Calculated properties

We ran PBEsol on rescaled r²SCAN geometries on a free-standing 0.44 nm diameter [111] nanowire of cubic Ir (space group No. 225) (competing magnetic solution, moments as large as 0.79 μB adding up to 4.16 μB over the 7-atom periodic cell) (remark: not checked against measurements; another spin state competes) and found that its Sharvin conductance per unit area for current along the wire axis at 300 K is 0.395 ×10¹⁵ S/m².